First-principles data

C10H12Br2CuN4O2 [P-1], at 4 GPa by rVV10 -> net moment 0.03 μB/atom
Nb₂MnFeIr₂Al₂ [P4̄m2, No. 115], +1.5% biaxial strain in the (001) plane by HSE06 -> net moment 0.13 μB/atom
SO₄ [C2/c, No. 15] by rev-vdW-DF2 -> net moment 0.40 μB/atom
NpIr₂ [R3̄m, No. 166] by SCAN+rVV10 -> net moment 0.00 μB/atom
UPdSb₂ [P4/nmm, No. 129], +1% biaxial strain in the (001) plane by HSE06 -> net moment 0.00 μB/atom
CaMgCo₄ [F4̄3m, No. 216], +0.75% uniaxial strain along [001] by N12 -> net moment 0.84 μB/atom
RbIn2TiCl6 [R3] by MS-B86bl -> net moment 0.10 μB/atom
Mo₃Co₃Ru [R3m, No. 160], at 8 GPa by PBEsol -> net moment 0.29 μB/atom